Computed values

With r²SCAN+rVV10, we obtain for MoCl5 adsorbed on a full inhibitor layer of butyltrihydroxysilane (bound by Si(nBu)(OH)3 + H* → SiC4H11O2* + H2O; 2.8 per nm²), less one molecule per cell, on amorphous SiO2 with 4.1 OH/nm² (1.45 nm² cell) (remark: one patch of a glass that a learned potential made; the slab has a lower form) a shortest distance from the molecule's Cl to an inhibitor's H of 2.46 Å, a shortest distance from the molecule's Cl to the surface's H of 2.10 Å, a shortest distance from the molecule's Mo to an inhibitor's O of 2.20 Å, a height of the precursor's Mo above the undisturbed layer's top heavy atom of -1.6 Å and a net Bader charge of the adsorbed molecule of -0.09 e.
Calculations on MoCl5 adsorbed on a full inhibitor layer of aniline (bound by aniline + OH* → C6H6N* + H2O; 4.2 per nm²) on Cu2O(100) with 5.6 bridging OH per nm² (a model of copper's native oxide) (1.43 nm² cell) with r²SCAN+rVV10 (remark: the adsorbed precursor is ionized, so this holds only at about one per cell) yield a shortest distance from the molecule's Cl to an inhibitor's H of 2.72 Å, a height of the precursor's Mo above the undisturbed layer's top heavy atom of 2.3 Å and a net Bader charge of the adsorbed molecule of -0.52 e.
With r²SCAN+rVV10, we obtain for MoCl5 adsorbed on a full inhibitor layer of 1-hexyne (bound by BuCCH → C6H9* + ½ H2; 5.6 per nm²) on TiN (100), bare (1.78 nm² cell) (remark: it binds more strongly between the inhibitors; the adsorbed precursor is ionized, so this holds only at about one per cell) a shortest distance from the molecule's Cl to an inhibitor's H of 2.77 Å, a height of the precursor's Mo above the undisturbed layer's top heavy atom of 2.5 Å and a net Bader charge of the adsorbed molecule of -0.57 e.